Simulation summary

We ran ωB97M-V/SMD//B3LYP-D4 with 12 explicit outer waters and a learned potential's vibrations on the aqueous conversion of [Ge(C4H3O6)(OH)3]²⁻ (trigonal bipyramidal, singlet, ligand bound by 1 alcohol O and 1 carboxyl O, protonated at alcohol O) to [Ge(C4H3O6)(OH)3(H2O)]²⁻ (octahedral, singlet, ligand bound by 1 alcohol O and 1 carboxyl O, protonated at alcohol O) (balanced by liquid water; ligand, in any protonation state: L-tartrate) (remark: not checked against measurements; unsure by about 10 kJ/mol) and found that its ΔG°(25 °C) is 2.0 kJ mol⁻¹.

When the aqueous conversion of [Cu(OH)3(H2O)] (square planar, singlet) to [CuO(OH)(H2O)3] (square pyramidal, triplet) (balanced with H2O(l)) is calculated with r²SCAN-D4/SMD//B3LYP-D4 with no outer waters (remark: not checked against measurements), the ΔG°(25 °C) is 91.0 kJ mol⁻¹.

When the aqueous conversion of [Cu(C10H12N2O8)]²⁻ (distorted octahedral, doublet, ligand bound by 2 amine N and 4 carboxyl O) to [Cu(C10H12N2O8)(H2O)]²⁻ (octahedral, doublet, ligand bound by 2 amine N and 3 carboxyl O) (balanced by liquid water; ligand, in any protonation state: ethylenediaminetetraacetate) is calculated with r²SCAN-D4/SMD//B3LYP-D4 with no outer waters (remark: not checked against measurements), the ΔG°(25 °C) is 10.7 kJ mol⁻¹.

We ran LC-ωPBE-D3(BJ)/SMD//B3LYP-D4 with no outer waters on the formation of trigonal-bipyramidal [Mg(NH3)(OH)(H2O)3]⁺(aq) from octahedral [Mg(NH3)(OH)(H2O)4]⁺(aq) (both singlets) (balanced with H2O(l)) (remark: not checked against measurements) and found that its ΔG°(25 °C) is 5.8 kJ mol⁻¹.

We ran ωB97M-V/SMD//B3LYP-D4 with 12 explicit outer waters and a learned potential's vibrations on the aqueous conversion of [HfCl3(OH)(H2O)2] (octahedral, singlet) to [HfCl3(OH)(H2O)3] (pentagonal bipyramidal, singlet) (balanced with H2O(l)) (remark: not checked against measurements; unsure by about 10 kJ/mol) and found that its ΔG°(25 °C) is 19.0 kJ mol⁻¹.

When the aqueous conversion of [Zn(C2H2O2S)(H2O)4] (octahedral, singlet, ligand bound by 1 carboxyl O and 1 thiol S) to [Zn(C2H2O2S)(H2O)3] (trigonal bipyramidal, singlet, ligand bound by 1 carboxyl O and 1 thiol S) (balanced by liquid water; ligand, in any protonation state: thioglycolate) is calculated with ωB97M-V/SMD//B3LYP-D4 with 12 explicit outer waters and a learned potential's vibrations (remark: not checked against measurements; unsure by about 10 kJ/mol), the ΔG°(25 °C) is 0.0 kJ mol⁻¹.

When the aqueous conversion of [YF2(OH)(H2O)4] (capped octahedral, singlet) to [YF2(OH)(H2O)2] (trigonal bipyramidal, singlet) (balanced with H2O(l)) is calculated with ωB97M-V/SMD//B3LYP-D4 with no outer waters (remark: not checked against measurements), the ΔG°(25 °C) is 8.4 kJ mol⁻¹.

We ran ωB97M-V/SMD//B3LYP-D4 with no outer waters on the aqueous conversion of [Fe(C2H8N2)2(H2O)2]³⁺ (octahedral, doublet, ligand bound by 4 amine N) to [Fe(C2H9N2)2(OH)2(H2O)2]³⁺ (octahedral, sextet, ligand bound by 2 amine N, protonated at amine N ×2) (balanced by liquid water; ligand, in any protonation state: ethylenediamine) (remark: not checked against measurements) and found that its ΔG°(25 °C) is -6.9 kJ mol⁻¹.

We ran ωB97M-V/SMD//B3LYP-D4 with no outer waters on the aqueous conversion of [Y(NH3)(H2O)7]³⁺ (square antiprismatic, singlet) to [Y(NH3)(H2O)8]³⁺ (tricapped trigonal prismatic, singlet) (balanced with H2O(l)) (remark: not checked against measurements) and found that its ΔG°(25 °C) is 16.0 kJ mol⁻¹.

When the aqueous conversion of [Fe(OH)3(H2O)3] (distorted octahedral, sextet) to [Fe(OH)3(H2O)] (tetrahedral, sextet) (balanced with H2O(l)) is calculated with LC-ωPBE-D3(BJ)/SMD//B3LYP-D4 with no outer waters (remark: not checked against measurements), the ΔG°(25 °C) is -29.6 kJ mol⁻¹.

When the aqueous conversion of [Zr(C3H3O4)(OH)(H2O)5]²⁺ (dodecahedral, singlet, ligand bound by 2 carboxyl O, protonated at carboxyl O) to [Zr(C3H3O4)(OH)(H2O)5]²⁺ (capped octahedral, singlet, ligand bound by 1 carboxyl O, protonated at carboxyl O) (ligand, in any protonation state: malonate) is calculated with PBE0-D3(BJ)/SMD//B3LYP-D4 with no outer waters (remark: not checked against measurements), the ΔG°(25 °C) is 0.3 kJ mol⁻¹.

We ran PBE0-D3(BJ)/SMD//B3LYP-D4 with no outer waters on the aqueous conversion of [Ni(C3H2O4)(OH)(H2O)3]⁻ (octahedral, triplet, ligand bound by 2 carboxyl O) to [Ni(C3H2O4)(OH)(H2O)2]⁻ (square pyramidal, triplet, ligand bound by 2 carboxyl O) (balanced by liquid water; ligand, in any protonation state: malonate) (remark: not checked against measurements) and found that its ΔG°(25 °C) is 4.1 kJ mol⁻¹.

When the aqueous conversion of [Cu(C5H5N)(H2O)4]²⁺ (square pyramidal, doublet, ligand bound by 1 ring N) to [Cu(C5H5N)(H2O)5]²⁺ (octahedral, doublet, ligand bound by 1 ring N) (balanced by liquid water; ligand, in any protonation state: pyridine) is calculated with PBE0-D3(BJ)/SMD//B3LYP-D4 with no outer waters (remark: not checked against measurements), the ΔG°(25 °C) is 4.8 kJ mol⁻¹.

We ran ωB97M-V/SMD//B3LYP-D4 with no outer waters on the aqueous conversion of [Sb(OH)3] (trigonal pyramidal, singlet) to [Sb(OH)3(H2O)] (seesaw, singlet) (balanced with H2O(l)) (remark: not checked against measurements) and found that its ΔG°(25 °C) is 10.8 kJ mol⁻¹.

We ran r²SCAN-D4/SMD//B3LYP-D4 with no outer waters on the aqueous conversion of [MoF2(OH)3(H2O)]⁻ (distorted octahedral, triplet) to [MoOF2(OH)(H2O)]⁻ (trigonal bipyramidal, singlet) (balanced with H2O(l)) (remark: not checked against measurements) and found that its ΔG°(25 °C) is 64.2 kJ mol⁻¹.

We ran ωB97M-V/SMD//B3LYP-D4 with no outer waters on the aqueous conversion of [Ni(C4H4O4)(H2O)5] (octahedral, triplet, ligand bound by 1 carboxyl O) to [Ni(C4H4O4)(H2O)4] (octahedral, triplet, ligand bound by 2 carboxyl O) (balanced by liquid water; ligand, in any protonation state: succinate) (remark: not checked against measurements) and found that its ΔG°(25 °C) is 7.4 kJ mol⁻¹.